Simulation summary

compound; symmetry; system; theory; remark; result
the transition state of the gas-phase ligand exchange Co(CH2CHCH2)(CO)3 + BH3 → CoH(CO)3 + BH2CH2CHCH2; -; singlet path, step 1 of 2; ωB97X-D3(BJ); -; "r_B–C (bond formed during the reaction) 1.86 Å; Mayer bond order of the new B–C bond made by the reaction 0.64"
a free-standing (101) film of 8 cation layers cut from polar orthorhombic (Pca21) HfO2; -; polar axis c, at -3% biaxial strain, bare, faces named by its polarization as cut; HSE06 on r2SCAN+rVV10 geometries; "not checked against measurements; the film left that phase as it relaxed, and what it became depends on the search; the k-mesh can miss a band edge"; "ionisation energy EI on the P+ side 6.56 eV; ionization potential (IP) of the negative polar face 6.55 eV; EA (positive polar face) 1.95 eV; χ (P⁻ surface) 1.94 eV; calculated VBM–CBM gap (counting any surface states) 4.6 eV"
gas-phase reaction SiH3(tBu) → SiH4 + Me2C=CH2; -; -; transition-state theory on r2SCAN-D4//PBE0-D3(BJ); not checked against measurements; "log10 k_uni (s⁻¹) in the high-pressure limit at 200 °C -24.3; log10 k_uni (s⁻¹) in the high-pressure limit at 300 °C -17.7; log10 k_uni (s⁻¹) in the high-pressure limit at 400 °C -13.0"
hexagonal Ti₂AlC; P6₃/mmc; B interstitial defect, in 1 bar B₂H₆ + 1 bar H₂, provided no compound precipitates; r2SCAN meta-GGA; "not checked against measurements; beyond the dilute limit, so only a formal value"; "log10 of the boron solubility (atoms per host atom) at 100 °C 3.2; log10 of the boron solubility (atoms per host atom) at 400 °C 4.1; log10 of the boron solubility (atoms per host atom) at 800 °C 4.7"
a-In–Ga–Zn–O with cation ratio In:Ga:Zn = 1:3:2; -; "Ga atom (neighbours O at 1.83, 1.83, 1.92 and 2.02 Å; nearest metal Zn at 2.89 Å; 2.49 Å from the defect) at an O vacancy (charge +2; the missing O was bonded to 1 In and 3 Ga; nearest metals Ga at 2.2 Å, In at 2.3 Å, Ga at 2.5 Å, Ga at 2.6 Å and Ga at 3.0 Å)"; r2SCAN meta-GGA; "such values missed their lab check; a learned potential made the glass; the sign means little, as η is near 1"; "⁷¹Ga QCC (C_Q) 31.2 MHz; asymmetry parameter η of the electric field gradient tensor 0.94"
clean Cu(100) surface after uptake of 3.9 Cl atoms/nm²; -; A = 1.01 nm² per surface cell; r2SCAN+rVV10; -; back-bond scission count per cell 0.0
isolated neutral Mg–Tc atom pair; -; lowest-energy state found, zero impact parameter, as a function of c.m. collision energy; scalar-relativistic CCSD(T); not checked against measurements; "apsis of the collision at 1 eV 2.172 Å; apsis of the collision at 3 eV 1.858 Å; apsis of the collision at 10 eV 1.551 Å; apsis of the collision at 30 eV 1.274 Å; apsis of the collision at 1000 eV 0.503 Å; apsis of the collision at 3000 eV 0.3322 Å"
clean Ru(0001) surface; -; "reaction Ru(EtCp)2 → C14H17Ru* + H* (by C-H scission; Ru(EtCp)2 = bis(ethylcyclopentadienyl)ruthenium) at a full inhibitor layer of methoxytrimethylsilane (bound by SiMe3(OMe) → SiC4H11O* + ½ H2; 2.5 per nm²), cell footprint 1.57 nm², gas pressure set to 10 Pa"; transition-state theory on r2SCAN+rVV10; "not checked against measurements; an unconfirmed saddle; with estimated vibrations"; "Arrhenius activation energy at 250 °C, relative to the adsorbed state 1.02 eV; log10 of the pre-exponential factor for the reaction from the adsorbed state in s⁻¹ at 250 °C 12.8; decadic logarithm of the rate coefficient in s⁻¹ for reaction out of the adsorbed state at 250 °C 3.0; log10 of the reverse rate constant in s⁻¹ at 250 °C 3.2; lg of the reactive collision probability at the surface at 250 °C -9.5"
a-InGaZnO₄; -; "Ga atom (bonded to 4 O; 3.57 Å from the defect) at an O vacancy holding one H (charge +1; as H on metal; the missing O was bonded to 3 In and 1 Zn; nearest metals Zn at 1.8 Å, In at 2.1 Å, In at 2.4 Å, In at 2.5 Å and Ga at 3.6 Å)"; HSE06 on r2SCAN geometries; "such values missed their lab check; a learned potential made the glass"; ⁷¹Ga QCC (C_Q) -12.9 MHz
Si(001)-(2×1) with all other surface sites capped by H; -; "reaction GeH3* + H* → GeH2* + H2(g) (elimination from an adsorbed fragment; the group's H leaves with the other site's H) at neighbouring atoms of two dimers in one row (Si-GeH3 and Si-H), lateral cell area of 2.36 nm²"; r2SCAN+rVV10; not checked against measurements; "ΔE‡ 2.83 eV; reverse barrier from the adsorbed products 1.76 eV"
gas-phase electron-impact dissociative ionization e + C₂F₅CN → CF₂CF₂CN⁺ + F + 2e; -; parent molecule: pentafluoropropionitrile; CCSD(T)//ωB97X-D3(BJ); -; thermochemical threshold at 0 K 14.76 eV
W-site Zn in free-standing 2H-WSe₂ single layer; -; -; r2SCAN+rVV10; not checked against measurements; formation energy of the neutral defect relative to bulk hcp Zn and bulk bcc W 4.04 eV